Simulation summary

formula	system	theory	remark	transition level ε(+1/0) measured down from the CBM [eV]	transition level ε(0/−1) measured down from the CBM [eV]	transition level ε(+1/0) measured from the VBM [eV]	transition level ε(0/−1) measured from the VBM [eV]
O-site N dopant in a-InGaZnO₄	original O-site coordination: 1 Zn + 3 In at 1.91, 2.16, 2.16 and 2.29 Å, respectively	DD-PBE0	a learned potential made the glass; not checked against measurements, and a related check on crystals missed; a single hole may be bound too weakly; one site in one model	1.77	1.38	1.66	2.04